Calculated properties

At the DFT-PBEsol level, the (112̄0) facet of ZrMg (space group R3̄m, rhombohedral) (10.6 Å film) shows a calculated band gap of 0.00 eV.

According to DFT-PBE, Ga₂In₃AlSb₆ (space group P1, triclinic) has an energy of formation of -0.12 eV/atom.